At the PET-OMat-S (machine-learned potential) level, Ni3Sn4 [C2/m] (at 5 GPa) shows a lowest optical phonon at the zone centre (negative if imaginary) of 97.36 cm⁻¹.
At the GW (G0W0@r2SCAN) level, monoclinic MgCd2ZnSe4 [Pm, no. 6] shows a calculated band gap of 2.31 eV.
According to PET-OMat-S (machine-learned potential), tetragonal BaCaAg2Te2F2 [P4mm, no. 99] has a volume of 23.6 Å³ per atom.
At the DFT (PBEsol) level, cubic LiTaRuGe [F-43m, no. 216] shows an elastic constant C44 of 125.8 GPa, a Poisson's ratio (Hill average) of 0.303, a longitudinal speed of sound in a polycrystal of 5.320 km/s, a transverse speed of sound in a polycrystal of 2.830 km/s and an elastic Debye temperature of 391.9 K.
At the BEEF-vdW level, orthorhombic PtAsS [Pmn2_1, no. 31] shows a density of states within about 0.2 eV of the Fermi level of 0.575 states/eV per atom.
At the SG4 level, Ga3NSb2 [F222] shows a density of states within about 0.4 eV of the Fermi level of 0.293 states/eV per atom.
According to r2SCAN meta-GGA, tetragonal LaZr3 [P4/mmm, no. 123] (remark: without LO-TO splitting) has a highest zone-center phonon of 186 cm⁻¹.
According to r2SCAN meta-GGA, orthorhombic Pt2RhZn [Pmm2, no. 25] has a formation energy of -0.23 eV per atom.
According to TPSS, rhombohedral HgCd4Se2Te3 [R3m, no. 160] (at the lattice parameters of HgZn4Se2Te3) has a calculated smallest direct gap of 0.327 eV.
According to HSE06 hybrid DFT, CsAuZnTe2 [Cmme] has a highest zone-centre vibration of the computed cell of 191.0 cm⁻¹.
According to r2SCAN meta-GGA, ZrSnTe4 [I-4] has a hole mass (harmonic mean over directions) of 0.529 m_e.
At the DFT (PBEsol) level, TiAg5 [P-62m] (on the lattice of ScAg5) shows a resistivity from phonons at 300 K (in the basal plane) of 27.20 μΩ cm, a resistivity from phonons at 300 K (along c) of 30.96 μΩ cm, an electron-phonon coupling constant λ of 0.349 and an electrons' mean free path at 300 K of 4.992 nm.